Within DFT (r2SCAN), Ni3Ca2 (R-3m) is found to have an E_f of -0.09 eV per atom.